formula	system	method	E_surf [J m⁻²]
CaCu5-type YNi₅	(10-11) surface plane	r²SCAN	2.18